| Compound | System | Method | Remark | ⁶⁷Zn quadrupolar coupling constant C_Q [MHz] | Electric field gradient asymmetry parameter |
|---|---|---|---|---|---|
| amorphous InGaZnO4 of low density (5.24 g/cm³) | Zn atom (bonded to 4 O at 1.88 to 1.98 Å), defect-free, quenched sample 4 | r²SCAN | such values missed their lab check; a learned potential made the glass | 19.4 | 0.51 |